gaseous CF3CF=CH2, name: 2,3,3,3-tetrafluoropropene | ωB97X-D3(BJ) | Hirshfeld charge on the CH2 group: 0.05 e | least positive Hirshfeld charge on one C atom that bears no H: 0.01 e | most positive Hirshfeld charge on one C atom that bears no H: 0.21 e | Hirshfeld charge on each F atom: -0.06 e